At the rev-vdW-DF2 level, the reaction TiCpCl3(g) + 7 SiH3Cl(g) → TiSi2(s) + 5 SiCl2(g) + 5/2 C2H2(g) + 21/2 H2(g) (remark: this method missed its lab check, putting depositions too far uphill) shows an electronic reaction energy of 12.33 eV, a reaction free energy with each gas at 1 bar (200 °C) of 5.26 eV, a reaction free energy with each gas at 1 bar (300 °C) of 3.96 eV and a reaction free energy with each gas at 1 bar (400 °C) of 2.65 eV.
At the r2SCAN+rVV10 level, RuO4 adsorbed on bare GaN(10-10) (coverage 1.01 per nm², intact) (remark: the gap nearly closes, so it's sensitive to the cell and method; at best metastable, as a reacted form is lower in r2SCAN+rVV10) shows a net Bader charge on the adsorbate of -0.55 e and a vacuum level shift on adsorption of 0.46 eV.
At the LDA + Kubo-Greenwood on PBEsol geometries level, rhodium atoms randomly occupying cobalt lattice sites in cubic cobalt disilicide (CoSi2) (space group Fm-3m) (2.9 per 100 lattice sites, or 9% of the Co sites, atoms at rest, averaged over directions) (remark: the extrapolation to zero broadening is over 20% unsure) shows a residual resistivity of 7.9 μΩ cm and a residual resistivity per defect concentration of 2.7 μΩ cm per % of sites.
At the PBEsol ΔSCF on HSE06 geometries level, an N atom (bonded to 4 Si at 1.84 to 1.88 Å; 1.8 Å from the defect's centre; 2.9 Å into the amorphous Si2N2O from the interface) at a Si dangling bond (backed by two N and one O) (charge +1; 3.6 Å into the amorphous Si2N2O from the interface) in a stack of Si2N2O on (001) silicon (remark: atoms' shifts narrowly missed their lab check; one small model of the interface) shows a core-level N 1s binding-energy shift (relative to the same atom without the defect) of 1.88 eV, an initial-state part of the N 1s shift (relative to the same atom without the defect) of 2.01 eV and a final-state (screening) part of the N 1s shift (relative to the same atom without the defect) of -0.13 eV.
According to harmonic transition-state theory on r2SCAN+rVV10//rev-vdW-DF2, the reaction Co(tmeda)Cl2* → Co(CH3N(CH3)CH2CHN(CH3)CH3)Cl2* + H* on Co(0001) (tmeda: tetramethylethylenediamine) (remark: the same calculation in rev-vdW-DF2 missed its lab check on barriers; a bond is so stretched that an adsorbate may be little more than its pieces; its magnetic state may differ from rev-vdW-DF2's; the barrier may be far too high, as the path may not begin at the reactant's lowest pose; it probably has a faster way to split; further bonds break past the saddle) has a log10 of the forward rate constant in s⁻¹ (200 °C) of -21.6, a log10 of the forward rate constant in s⁻¹ (300 °C) of -15.7 and a log10 of the forward rate constant in s⁻¹ (400 °C) of -11.6.
At the PBEsol ΔSCF on r2SCAN+rVV10 geometries level, an S atom (bonded to 2 H, and to Zr of the surface; donating an H bond to O) of intact adsorbed H2S on clean monoclinic ZrO2(-111) slab (coverage 0.75 per nm²) (remark: its lab check passed, but had no case like this; at best metastable, as a reacted form is lower) shows a core-level S 2p3/2 binding energy (from the vacuum level of the adsorbate-free surface, calibrated to one measured line) of 168.72 eV.
At the hybrid DFT (HSE06) level, a Bi atom occupying a Sb lattice site in tetragonal ordered Ga0.5Al0.5Sb (space group P-4m2) (an ordered alloy) shows an only stable charge of 0.00 e.
At the optB88-vdW//rev-vdW-DF2 level, CH3 adsorbed on Al-terminated RuAl(100) precovered with 2.5 acac per nm² (1.61 nm² cell, acac: acetylacetonate) (remark: the same calculation in rev-vdW-DF2 missed its lab check on clean surfaces) shows an adsorption energy (negative if bound) of -2.37 eV.
According to PBE0-D3(BJ)/SMD//B3LYP-D4, H3PO4-assisted hydrolysis of the Si–Ge bond in the SiGe cluster model SiH(OH)2-GeH3 in aqueous solution (3 further explicit waters, etchant at 1 mol/L, associative path) (remark: this method missed its lab check; ωB97M-V's barriers for Ge and SiGe are far above those from measured etch rates) has a Gibbs energy barrier at 25 °C (largest rise from the reactants or any minimum reached first) of 81.2 kJ/mol and a log10 of the Eyring rate per bond in s⁻¹ (25 °C, 1 mol/L of etchant) of -1.4.
According to DFT (r2SCAN), an O atom (bonded to 4 Zn; 3.00 Å from the defect) at an O vacancy holding two H (charge +2; as one H on metal and a hydroxyl; the missing O was bonded to 4 Zn; nearest metals Zn at 1.8 Å, Zn at 1.9 Å, Zn at 2.1 Å, Zn at 2.4 Å and Zn at 3.4 Å) in amorphous Ga-Zn mixed oxide with a molar Ga-to-Zn ratio of 1:2 (remark: such values missed their lab check; a learned potential made the glass) has a quadrupole coupling C_Q of ¹⁷O of -2.76 MHz and a field-gradient asymmetry η of 0.41.
According to optB88-vdW//rev-vdW-DF2, the reaction 2 Ni(iPr-amd)2(g) + SiCl4(g) + 8 H2(g) → Ni2Si(s) + 4 CH3CH(CH3)NCHCH3(g) + 4 CH3CHCH2(g) + 4 HCl(g) + 4 NH3(g) (iPr-amd: N,N'-diisopropylacetamidinate) (remark: this method missed its lab check, putting depositions too far uphill) has an electronic reaction energy of 1.42 eV, a reaction free energy with each gas at 1 bar (200 °C) of -3.56 eV, a reaction free energy with each gas at 1 bar (300 °C) of -4.69 eV and a reaction free energy with each gas at 1 bar (400 °C) of -5.79 eV.
According to HSE06 on r2SCAN geometries, an H atom (neighbours Ga at 1.58 Å (which has 3 O), Ga at 1.77 Å (4 O); nearest O at 2.30 and 2.46 Å) at an O vacancy with two H 3.8 and 4.0 Å away (charge +1; as unbonded H and H on metal; the missing O was bonded to 3 Ga; the metals nearest to the vacant site are Ga at 1.7 Å, Ga at 2.1 Å, Ga at 2.5 Å, Ga at 3.0 Å and Ga at 3.4 Å) in amorphous Ga-Zn mixed oxide with a molar Ga-to-Zn ratio of 5:1 (remark: a learned potential made the glass; this form is never the stable one in HSE06) has a net s spin on the atom (in its PAW sphere) of 0.001 electrons.
According to r2SCAN molecular dynamics, the recoil ejection of ZnF from the surface of amorphous InGaZnO4 slab, bare before O was replaced by 2 F at 3.4 per nm² (kick along the outward normal to the group ZnF as a whole with ligands that it shared with its neighbours, which has 2 Zn-O, 2 Zn-F and 1 F-Ga bonds to the surface and whose Zn lies 1.20 Å below the highest atom, 1.16 nm² cell at 0 K, one trajectory after a recoil of 7.585 eV, the departing fragment being the kicked atoms with any ligands that hung on them, less any that have broken away) (remark: may be off, as the trajectory didn't conserve energy well; a learned potential made the glass) has a rise of the departing fragment (at 150.21 fs) of 3.51 Å and a rise of the departing fragment (at 192.12 fs) of 4.01 Å.
According to r2SCAN with HSE06 band edges, Ce on Hf's site in HfZrO4 (space group P-1) (an ordered alloy, in the growth that favours it most, with chemical potentials relative to the elements of -8.97 eV for Ce and -9.21 eV for Hf) (remark: not checked against measurements) has a formation energy with Fermi level at valence band top (charge 0) of 0.88 eV, a formation energy with Fermi level at valence band top (charge -1) of 4.62 eV and a formation energy with Fermi level in mid gap of 0.88 eV.
At the HSE06 ΔSCF level, an O atom (bonded to 2 Si at 1.65 to 1.66 Å with an angle of 142°; 2.1 Å from the defect's centre; 0.1 Å into the Si0.5Ge0.5 from the Si0.5Ge0.5/SiO2 interface at the channel's upper face) at a Si dangling bond (backed by one Ge, one O and one Si) with added F (charge 0; 0.2 Å into the Si0.5Ge0.5 from the Si0.5Ge0.5/SiO2 interface at the channel's upper face) in a stack of HfO2/SiO2 on (001) Si0.5Ge0.5 coherently strained to silicon (remark: atoms' shifts narrowly missed their lab check; one small model of the interface; the alloy is an ordered stand-in) shows a core-level O 1s binding-energy shift (relative to the same atom without the defect) of 0.17 eV.
At the DFT (r2SCAN) level, a B atom occupying a Ga lattice site paired with a Mg atom occupying a Ga lattice site in zinc-blende gallium arsenide (space group F-43m) (charge -1, Cs symmetry, local vibrational mode: the 6th highest of 6) shows a harmonic wavenumber of 319 cm-1 and a harmonic wavenumber (²⁶Mg in place of ²⁴Mg at the defect's Mg) of 310 cm-1.